Simulation summary

Formula, Symmetry, System, experiment, Theory, Remark, Result
alpha-molybdenum disilicide, I4/mmm, -, formation enthalpy -130 kJ/mol, DFT (LDA), doubtful: it includes the strain energy of another functional's geometry, formation energy per atom -0.59 eV/atom
CoFe, -, "(110)-oriented film, ~8 Å thick, outermost Fe replaced by Pt", -, DFT (LDA), -, density of states within about 0.2 eV of the Fermi energy 1.184 states/eV per atom; spin polarization ratio near the Fermi energy -68.78 %; largest on-site spin moment 2.674 μB
NbMoSe4, Pmmn, -, -, DFT (LDA), doubtful: it includes the strain energy of another functional's geometry, formation energy per atom -0.78 eV/atom
CSi7, Cm, "(010) surface, 5.4 Å film", -, DFT (r2SCAN), -, surface formation energy 1.33 J/m2
Zr3RhCu2, Cmmm, "(100) surface plane, 9.1 Å thick layer", -, PET-OMAD-S (machine-learned potential), -, surface formation energy 1.44 J/m2
silica, -, "(110)-oriented film, ~12 Å thick, outermost O replaced by S", -, DFT-PBE, -, calculated bandgap 0.00 eV
Cu6As2P3Br3, R3, "V_As (q = 0) center (site 1 of 2), 28-site supercell, all Δμ = 0 relative to the elemental phases", -, DFT-PBE, -, ΔEf 0.15 eV
InAlO3, P63/mmc, "In_i (q = 0) center, 30-atom host supercell", -, DFT-PBEsol, -, total magnetization of the cell 0.938 μB; largest on-site spin moment 0.088 μB
marcasite-type osmium diantimonide, -, "(100) surface plane, 14.9 Å thick layer", -, DFT (r2SCAN), -, average nearest-neighbor distance 2.606 Å; film thickness measured between the outermost atomic centers 14.20 Å; minimum interatomic distance 2.554 Å
ordered W0.5Mo0.5S2, P-3m1, "Bi_Mo center, 1 out of 8", -, DFT (LDA), -, largest on-site spin moment 0.174 μB
Hf2ZrS6, C2/m, -, -, PBE+D3(BJ), doubtful, electron band mass 0.58 m_0
YSeH, P-6m2, "(11-20) surface, 9.5 Å film", -, DFT-PBE, -, calculated minimum direct band gap 1.691 eV